1. Cd₃STe₃Zn in #160: DFT-LDA (remark: doubtful: it includes the strain energy of another functional's geometry) formation energy referenced to the P4̄3m phases of Cd₄STe₃ and Zn₄STe₃ 6.31 meV per atom